First-principles data

Calculations on NbBO₄(110) [I4₁/amd] on a Si(100) [Fd3̄m] substrate with r2SCAN+rVV10 yield a shortest interatomic distance across the interface of 1.70 Å and an interfacial dipole of 1.19 eV.
Calculations on Ru₅Si₃(010) [Pbam] on a RbF(100) [Fm3̄m] substrate with r2SCAN+rVV10 yield a shortest interatomic distance across the interface of 1.85 Å and an interfacial dipole of 2.78 eV.
With r2SCAN+rVV10, we obtain for HfIr₃(100) [Pm3̄m] on a TmN(100) [Fm3̄m] substrate a shortest interatomic distance across the interface of 2.30 Å and an interfacial dipole of 1.67 eV.
With r2SCAN+rVV10, we obtain for I4/mcm Ta2B(001) on P4/nmm LaCuOS(001) a shortest interatomic distance across the interface of 2.65 Å and an interfacial dipole of 1.55 eV.